Simulation summary

Task: estimate the r²SCAN result for a (331)-oriented surface of ZnSO$_{4}$ (space group F$\bar{4}$3m, no. 216) (remark: perhaps lowered by a distortion).
Answer: surface formation energy 0.40 J m⁻²

Q: What does r²SCAN+U give for a (12$\bar{1}$)-oriented surface of Cu$_{3}$Mo$_{2}$O$_{8}$(OH)$_{2}$ (space group P$\bar{1}$, no. 2)?
A: The surface formation energy is 0.35 J m⁻².

Task: estimate the r²SCAN result for a (110)-oriented surface of Sc$_{3}$Ir$_{5}$Si$_{2}$ (space group P4/mbm, no. 127).
Answer: surface formation energy 2.03 J m⁻²

Task: estimate the r²SCAN+rVV10 result for a (0001)-oriented surface of BiCo$_{2}$O$_{6}$ (space group P$\bar{3}$1m, no. 162).
Answer: surface formation energy 0.91 J m⁻²